DFT results

With PET-OMat-S (machine-learned potential), we obtain for OsPt₆Ni in #123 a bulk modulus of 246 GPa.
Calculations on NiTlTe in #12 with HSE06 yield a softest optical mode frequency at q = 0 (negative if unstable) of 45.17 cm-1.